Compound & Symmetry & Case & Functional & Remark & Result \\
\hline
Au$_2$Ti(101) slab & I4/mmm & 9.5 Å film & HSE06 & - & mean density of states in a window of roughly ±0.2 eV centred on E$_F$ 0.301 states/eV per atom; spin polarization P close to the Fermi level -16.78 %; highest spin moment of any atom 1.173 μ_B \\
InRuMg$_2$ & P6$_3$/mmc & - & HSE06 & - & mean density of states in a window of roughly ±0.2 eV centred on E$_F$ 0.427 states/eV per atom \\
MnZrS3 & P21/m & (001) surface, 14.4 Å film & optB86b-vdW & - & mean density of states in a window of roughly ±0.2 eV centred on E$_F$ 0.173 states/eV per atom; spin polarization P close to the Fermi level 31.62 %; highest spin moment of any atom 4.170 μ_B \\
RuB & I41md & (110) surface, 6.0 Å film & PBEsol & - & mean density of states in a window of roughly ±0.2 eV centred on E$_F$ 0.774 states/eV per atom \\
ordered Sn$_{0.5}$Ge$_{0.5}$ & P6$_3$mc & - & PBEsol & - & mean density of states in a window of roughly ±0.2 eV centred on E$_F$ 0.039 states/eV per atom \\
NiFe$_2$As(100) slab & I4/mmm & 7.0 Å film & r²SCAN & - & mean density of states in a window of roughly ±0.2 eV centred on E$_F$ 0.578 states/eV per atom; highest spin moment of any atom 3.148 μ_B \\
Ir$_8$Ti & I4/mmm & - & OFR2 & - & mean density of states in a window of roughly ±0.2 eV centred on E$_F$ 1.043 states/eV per atom \\
Ta3TiC4 & R-3m & (11-20) surface, 7.8 Å film & HISS & - & mean density of states in a window of roughly ±0.2 eV centred on E$_F$ 0.235 states/eV per atom \\
MnP-type SnPd(110) slab & - & 9.9 Å film & MS-PBEl & doubtful & mean density of states in a window of roughly ±0.2 eV centred on E$_F$ 0.349 states/eV per atom \\
Ga$_4$Rh$_5$Fe(110) slab & P4/mmm & 6.3 Å film & r²SCAN & - & mean density of states in a window of roughly ±0.2 eV centred on E$_F$ 0.493 states/eV per atom; spin polarization P close to the Fermi level -22.46 %; highest spin moment of any atom 3.522 μ_B \\
CuZrLa(001) slab & Cmcm & 4.9 Å film & PBEsol & - & mean density of states in a window of roughly ±0.2 eV centred on E$_F$ 1.547 states/eV per atom \\
Cu$_6$La$_2$P$_3$(10-10) slab & P-62m & 12.4 Å film & BEEF-vdW & doubtful & mean density of states in a window of roughly ±0.2 eV centred on E$_F$ 0.402 states/eV per atom \\
Zr$_2$Sb(100) slab & I4/mmm & 10.2 Å film & TM & - & mean density of states in a window of roughly ±0.2 eV centred on E$_F$ 1.069 states/eV per atom \\
Au2Cu8Si & - & (100) film, about 13 Å thick (on the ordered crystal's own axes) & WC & - & mean density of states in a window of roughly ±0.2 eV centred on E$_F$ 0.273 states/eV per atom \\
Ir$_2$CaSiGe(100) slab & I4mm & 6.2 Å film & PBEsol & - & mean density of states in a window of roughly ±0.2 eV centred on E$_F$ 0.625 states/eV per atom \\
ScAu4 & I4/m & (001) surface, 8.1 Å film & optB86b-vdW & - & mean density of states in a window of roughly ±0.2 eV centred on E$_F$ 0.534 states/eV per atom \\
VPd & P4/nmm & (001) surface, 11.9 Å film & r²SCAN & doubtful & mean density of states in a window of roughly ±0.2 eV centred on E$_F$ 1.226 states/eV per atom \\
BiMg$_5$ & - & (10-10) thin film, about 8 Å thick ({11-20} on the underlying hexagonal axes), with Al for the outermost Mg & HSEsol & doubtful & mean density of states in a window of roughly ±0.2 eV centred on E$_F$ 0.258 states/eV per atom \\
SrScHfPt2 & I-4m2 & (100) surface, 6.8 Å film & r²SCAN & - & mean density of states in a window of roughly ±0.2 eV centred on E$_F$ 0.864 states/eV per atom \\
Ag$_6$CaSr$_2$(10-10) slab & P6/mmm & 7.1 Å film & AM05 & - & mean density of states in a window of roughly ±0.2 eV centred on E$_F$ 0.318 states/eV per atom \\
Au$_2$Nb$_3$ & - & (110) thin film, about 10 Å thick & r²SCAN & - & mean density of states in a window of roughly ±0.2 eV centred on E$_F$ 0.703 states/eV per atom \\
GaAgSr$_2$(010) slab & Amm2 & 9.1 Å film & MS0 & doubtful & mean density of states in a window of roughly ±0.2 eV centred on E$_F$ 0.772 states/eV per atom \\
potassium trifluoroargentate(II) & Pnma & (100) slab, 9.2 Å film & r²SCAN & - & mean density of states in a window of roughly ±0.2 eV centred on E$_F$ 0.242 states/eV per atom \\
AlCu$_2$Ni(100) slab & I-4m2 & 7.2 Å film & PBEsol & doubtful & mean density of states in a window of roughly ±0.2 eV centred on E$_F$ 0.404 states/eV per atom \\